1. trivanadium pentoxide (V3O5) [No. 36]: r2SCAN+U shear modulus μ 78 GPa, Young's modulus 205 GPa
2. TeSeO4 [No. 4]: r2SCAN+rVV10 shear modulus μ 27 GPa, Young's modulus 64 GPa
3. Pd3Tl [No. 194]: DFT (LDA) shear modulus μ 40 GPa, Young's modulus 111 GPa
4. In3MoO6 [No. 1]: r2SCAN+U shear modulus μ 42 GPa, Young's modulus 116 GPa
5. alpha-sodium ferrite: r2SCAN+U+rVV10 shear modulus μ 84 GPa, Young's modulus 207 GPa
6. Ta2Mn4Al3C3 [No. 63]: DFT (r2SCAN) shear modulus μ 127 GPa, Young's modulus 297 GPa
7. CdFe4V2O12 [No. 64]: r2SCAN+U shear modulus μ 40 GPa, Young's modulus 109 GPa
8. Sr2MnWO6 [No. 14]: r2SCAN+U shear modulus μ 64 GPa, Young's modulus 166 GPa
9. Co2VO5 [No. 15]: r2SCAN+U shear modulus μ 53 GPa, Young's modulus 138 GPa
10. WN [Pnma]: DFT (r2SCAN) shear modulus μ 218.4 GPa, Young's modulus 548 GPa [expt.: WN (phase not stated): Young's modulus = 390 GPa (single crystal)]
11. GdY3RuCl5 [No. 1]: r2SCAN+U shear modulus μ 14 GPa, Young's modulus 34 GPa
12. LiAlH4 [Pbcn]: DFT (r2SCAN) shear modulus μ 35 GPa, Young's modulus 82 GPa
13. Ni3Cu [No. 139]: DFT (r2SCAN) shear modulus μ 88 GPa, Young's modulus 232 GPa
14. V6Si4O13F2 [P-1]: r2SCAN+rVV10 shear modulus μ 35 GPa, Young's modulus 88 GPa
15. Sr3Ti4Si16N28 [No. 215]: DFT (r2SCAN) shear modulus μ 121 GPa, Young's modulus 305 GPa
16. potassium cobalt formate (KCo(HCO2)3) [No. 15]: r2SCAN+U shear modulus μ 15 GPa, Young's modulus 39 GPa